Computed values

| crystal | space group | functional | result |
|---|---|---|---|
| CaPtAs2 | P2/m | DFT-r2SCAN | interband ε2 (3 eV) 11; interband ε2 (5 eV) 10 |
| Cu3Au7 | C2/m | DFT-r2SCAN | interband ε2 (0.5 eV) 68; interband ε2 (0.75 eV) 20; interband ε2 (1 eV) 8.3; interband ε2 (1.25 eV) 4.0; interband ε2 (1.5 eV) 2.2; interband ε2 (2 eV) 6.2 |
| La2Rh4Ge3 | Cmce | DFT-r2SCAN | interband ε2 (0.5 eV) 66; interband ε2 (0.75 eV) 50; interband ε2 (1 eV) 37; interband ε2 (1.25 eV) 29; interband ε2 (1.5 eV) 24; interband ε2 (2 eV) 20 |
| Ca2Pt3Si5 | Ibam | DFT-r2SCAN | interband ε2 (0.5 eV) 85; interband ε2 (0.75 eV) 46; interband ε2 (1 eV) 32; interband ε2 (1.25 eV) 26; interband ε2 (1.5 eV) 18; interband ε2 (2 eV) 12 |
| Ti3Mo2Ir | Cmmm | DFT-r2SCAN | interband ε2 (3 eV) 19; interband ε2 (5 eV) 13 |
| Pd5Ag2Bi2 | C2/m | DFT-r2SCAN | interband ε2 (0.5 eV) 71; interband ε2 (0.75 eV) 52; interband ε2 (1 eV) 41; interband ε2 (1.25 eV) 30; interband ε2 (1.5 eV) 25; interband ε2 (2 eV) 19 |
| Fe2NiAl | Immm | DFT-r2SCAN | interband ε2 (3 eV) 11; interband ε2 (5 eV) 7.3 |
| CuS2 | Pa-3 | r²SCAN+rVV10 | interband ε2 (0.5 eV) 18; interband ε2 (0.75 eV) 13; interband ε2 (1 eV) 8.7; interband ε2 (1.25 eV) 4.8; interband ε2 (1.5 eV) 3.5; interband ε2 (2 eV) 0.85 |
| TaW2 | P-3m1 | DFT-r2SCAN | interband ε2 (0.5 eV) 36; interband ε2 (0.75 eV) 31; interband ε2 (1 eV) 31; interband ε2 (1.25 eV) 31; interband ε2 (1.5 eV) 27; interband ε2 (2 eV) 22 |
| Mg3RhIn | C2/m | DFT-r2SCAN | interband ε2 (0.5 eV) 92; interband ε2 (0.75 eV) 45; interband ε2 (1 eV) 29; interband ε2 (1.25 eV) 26; interband ε2 (1.5 eV) 20; interband ε2 (2 eV) 17 |
| CaMg11Ag | C2/m | DFT-r2SCAN | interband ε2 (0.5 eV) 140; interband ε2 (0.75 eV) 65; interband ε2 (1 eV) 43; interband ε2 (1.25 eV) 34; interband ε2 (1.5 eV) 27; interband ε2 (2 eV) 14 |
| HfTi2AuN | P4/mmm | DFT-r2SCAN | interband ε2 (0.5 eV) 24; interband ε2 (0.75 eV) 20; interband ε2 (1 eV) 35; interband ε2 (1.25 eV) 25; interband ε2 (1.5 eV) 24; interband ε2 (2 eV) 21 |